Computed values

Formula & Space group & System & Functional & Result & lab value \\
\hline
InMnGe & No. 129 & - & DFT-PBEsol & electronic density of states near the Fermi level (within about 0.2 eV) 0.591 states/eV per atom; spin polarisation in the vicinity of the Fermi level 10.49 %; arithmetic mean of the Voigt and Reuss shear moduli 50.27 GPa; VRH Young's modulus 127.6 GPa; elastic constant C$_{11}$ 133.1 GPa; elastic constant C$_{12}$ 80.95 GPa & - \\
Pd8Al & I4/mmm & - & mBEEF & electronic density of states near the Fermi level (within about 0.2 eV) 1.011 states/eV per atom & - \\
Hf2Zr4RuSn2 & Amm2 & - & DFT-PBEsol & electronic density of states near the Fermi level (within about 0.2 eV) 1.040 states/eV per atom; arithmetic mean of the Voigt and Reuss shear moduli 49.98 GPa; VRH Young's modulus 131.8 GPa; Voigt-Reuss-Hill Poisson ratio ν$_{VRH}$ 0.319; speed of sound (longitudinal, polycrystalline) 4.488 km/s; polycrystalline transverse sound velocity 2.314 km/s & - \\
Ca$_{3}$Ga$_{4}$Si$_{2}$ & No. 12 & - & GAM & electronic density of states near the Fermi level (within about 0.2 eV) 0.325 states/eV per atom & - \\
Ge$_{2}$Si$_{2}$C & No. 44 & -3.6% biaxial strain parallel to (100) & DFT-r2SCAN & electronic density of states near the Fermi level (within about 0.2 eV) 0.059 states/eV per atom; strain energy per atom 32.94 meV per atom; average of the two in-plane principal stresses (tension taken as positive) -8.852 GPa & - \\
NbRuCo$_{2}$ & No. 38 & - & DFT (LDA) & electronic density of states near the Fermi level (within about 0.2 eV) 1.173 states/eV per atom & - \\
Mn$_{2}$C & No. 194 & with the lattice vectors of Mn$_{2}$N & vdW-DF-C09 & electronic density of states near the Fermi level (within about 0.2 eV) 0.483 states/eV per atom & - \\
PtRu & R-3m & - & MS2 & electronic density of states near the Fermi level (within about 0.2 eV) 1.371 states/eV per atom; Fermi velocity averaged over the Fermi surface 4.346 10⁵ m/s & - \\
Ti$_{3}$GaC & No. 221 & - & r2SCAN+SOC & electronic density of states near the Fermi level (within about 0.2 eV) 0.571 states/eV per atom & - \\
Nb$_{2}$MoSe$_{4}$Te$_{2}$ & No. 156 & uniaxially strained by -1% along [1-100] & r2SCAN+rVV10 & electronic density of states near the Fermi level (within about 0.2 eV) 0.751 states/eV per atom; strain energy per atom 1.070 meV per atom; longitudinal stress in uniaxial tension (+) or compression (−) -1.264 GPa & - \\
Ca$_{2}$Pd$_{4}$As$_{3}$Sb & No. 115 & with the lattice vectors of Ba$_{2}$Pd$_{4}$As$_{3}$Sb & WC & electronic density of states near the Fermi level (within about 0.2 eV) 0.514 states/eV per atom & - \\
Mg2PdAl & P4/mmm & - & PBEsol+SOC & electronic density of states near the Fermi level (within about 0.2 eV) 0.346 states/eV per atom & - \\
MnAl & Pm-3m & +0.5% biaxial strain in the (110) plane & DFT-HSE06 & electronic density of states near the Fermi level (within about 0.2 eV) 0.299 states/eV per atom; spin polarisation in the vicinity of the Fermi level -45.40 %; maximum local spin moment 3.761 Bohr magnetons & unstrained MnAl (τ, P4/mmm): ordered moment = 1.94 μB (for Mn) \\
L12 LaPd$_{3}$ & No. 221 & - & LDA+SOC & electronic density of states near the Fermi level (within about 0.2 eV) 0.250 states/eV per atom; Fermi velocity averaged over the Fermi surface 7.276 10⁵ m/s & - \\
TiRu$_{2}$Ni & No. 123 & with the lattice vectors of WRu$_{2}$Ni & DFT (LDA) & electronic density of states near the Fermi level (within about 0.2 eV) 0.969 states/eV per atom; Fermi velocity averaged over the Fermi surface 3.985 10⁵ m/s; maximum local spin moment 0.000 Bohr magnetons & - \\
Mg$_{2}$LaAu$_{2}$Ga$_{2}$ & No. 166 & - & DFT-PBEsol & electronic density of states near the Fermi level (within about 0.2 eV) 0.689 states/eV per atom & - \\